The Ba_Hf–Nb_Hf complex in monoclinic hafnium oxide (charge 0, spin 1/2, about C1 symmetry, nucleus: Ba with 8 O at 2.41 to 3.27 Å, part of the defect, 4.42 Å from the atom with the most spin) was studied in HSE06 (remark: this charge is never the stable one; the isotropic part lacks core polarization), where its principal ¹³⁷Ba hyperfine value (smallest in size) equals 56.6 MHz, its principal ¹³⁷Ba hyperfine value (middle in size) equals 57.0 MHz and its principal ¹³⁷Ba hyperfine value (largest in size) equals 139 MHz.